Computed values

Task: estimate the r2SCAN shifted to the HSE06 gap result for Ag3Cu2PuO6 [C2/m].
Answer: long-wavelength index of refraction 2.48, high-frequency dielectric constant 6.16, real part of the complex refractive index at 589 nm 2.73, double refraction at long wavelengths 0.368, Δn at 589 nm 0.529 and E_onset (direct absorption, α = 1/μm) 2.32 eV

Task: estimate the DFT-r2SCAN result for tetragonal AgZrMgSc [No. 99].
Answer: colour parameter L* 82, a* value 3, CIELAB b* (+ yellow, − blue) -1 and CIELAB chroma C* 3

Task: estimate the DFT-r2SCAN result for tetragonal Pd6NbMg [No. 123].
Answer: heat of formation -0.52 eV atom⁻¹

Task: estimate the DFT-r2SCAN result for tetragonal Ga3Pd4Sr2Sb [No. 115].
Answer: Vzz(Sr) -1.31 ×10²¹ V/m², η of the EFG at Sr 0.66, magnitude of CQ(Sr) 9.70 MHz, highest NQR transition frequency for Sr 1.56 MHz, Vzz(Sb) -15.1 ×10²¹ V/m² and η of the EFG at Sb 0.00